Formula; Theory; Heat of formation [eV per atom]; lab value
rock salt RbBr; PBEsol; -1.7; formation enthalpy -389.2 kJ/mol, or -2.017 eV/atom (298 K)